Simulation summary

the (10-12) Al$_{2}$C$_{7}$Mg$_{2}$O$_{3}$Si$_{6}$ surface (#164) was studied in r2SCAN+rVV10, where its specific surface energy equals 3.21 J m-2.

Within r2SCAN+rVV10, F$_{9}$Ge$_{2}$Nb (#165) is found to have a theoretical E$_{g}$ of 3.64 eV.

Within r2SCAN+U, F$_{16}$GaLa$_{16}$Ni$_{7}$O$_{24}$ (#2) is found to have a ρ of 6.50 g/cc and a formation energy ΔE$_{cp}$ relative to the most competing phases of 126 meV per atom.

Within DFT (r2SCAN), the (011) surface of TiWN3 (Cmcm) is found to have a workfunction of 5.05 eV.

Within DFT (r2SCAN), Hg$_{2}$IrTe$_{36}$Zn$_{33}$ (#25) is found to have a magnetization M of 0.00 μB/atom.

Within DFT (r2SCAN), Ge$_{2}$N$_{3}$Na (#36) is found to have a magnetization M of 0.00 μB/atom.

Mg$_{3}$Se$_{5}$Sr$_{2}$ (#10) was studied in r2SCAN+rVV10, where its bulk modulus B equals 41 GPa.

CoSi4 (P4/mmm) was studied in DFT (PBEsol), where its ρ equals 4.10 g/cc, its formation energy ΔE$_{cp}$ relative to the most competing phases equals 82 meV per atom and its DOS(E$_{F}$) equals 0.24 per eV per atom.